DFT (PBE) predicts that Hf1 K1 S2 (space group P6<sub>3</sub>/mmc) has a calculated density of 5.30 g/cc, an energy relative to competing phases of 58 meV atom⁻¹, a cohesive energy of 4.79 eV per atom and an electronic DOS g(E<sub>F</sub>) of 0.54 per eV per atom.

r2SCAN+rVV10 gives I1 Pd2 Te2 (space group Cmmm) a V/N of 25.2 Å^3/atom.

HSE06 hybrid DFT gives Ba2 O5 Te1 (space group P4/mmm) a net magnetic moment μ of 0.00 Bohr magnetons per atom.

r2SCAN+D4 gives As1 I1 O4 (space group C2/c) a calculated density of 4.75 g/cc and an energy relative to competing phases of 44 meV atom⁻¹.